| Compound | Space group | Functional | Remark | E_f [eV per atom] | experiment |
|---|---|---|---|---|---|
| Ga3BN3As | P3m1 | r2SCAN-L | - | -0.16 | - |
| digallium triselenide | C2/m | LDA | - | -0.48 | Ga2Se3 (phase not stated): formation enthalpy = -406 kJ/mol (298 K, emf cell) |
| K2CaH3F | Immm | HSE06 | - | -1.11 | - |
| CoPtNi | Imm2 | LDA | doubtful: it includes the strain energy of another functional's geometry | -0.04 | - |
| SrScGa2 | Amm2 | optB88-vdW | doubtful: it includes the strain energy of another functional's geometry | -0.42 | - |
| Zn3CdO4 | Pmmm | HSE06 | - | -1.26 | - |
| Sr2PtH4 | I4/mmm | HSE06 | - | -0.67 | - |
| ZrVAs2 | P63mc | optB88-vdW | not the ground state; doubtful: it includes the strain energy of another functional's geometry | -0.73 | - |
| Cd2ZnSeTeS | Cc | r²SCAN | - | -0.73 | - |
| Zr3In | P63/mmc | PET-OMat-S (machine-learned potential) | - | -0.22 | - |
| InGa3P4 | R3m | PBEsol | - | -0.33 | - |
| TiNbSnC | P-3m1 | optB88-vdW | - | -0.56 | - |